NbWRuC [P-6m2, No. 187] / r²SCAN / theoretical density 12.14 g/cc / average nearest-neighbor distance 2.286 angstrom / cell parameter a 3.024 angstrom / c 13.46 angstrom / average Nb-site bond length (3 nearest neighbors) 2.163 angstrom
Cs2O [Fm-3m, No. 225] / r²SCAN / theoretical density 4.998 g/cc / average nearest-neighbor distance 3.121 angstrom / cell parameter a 7.208 angstrom / average Cs-site bond length (4 nearest neighbors) 3.121 angstrom [lab value: Cs2O (R-3m): density 4.65 g/cm³]
Ca3Mg2Cu2As4 [P-3m1, No. 164] / r²SCAN / theoretical density 4.227 g/cc / average nearest-neighbor distance 2.668 angstrom / cell parameter a 4.235 angstrom / c 15.07 angstrom / d_avg (Ca site to first-shell neighbours) 3.116 angstrom
Sr3La2O5Te [P4/mmm, No. 123] / HSE06 / theoretical density 5.057 g/cc / average nearest-neighbor distance 2.569 angstrom / cell parameter a 4.537 angstrom / c 11.94 angstrom / average La-site bond length (5 nearest neighbors) 2.303 angstrom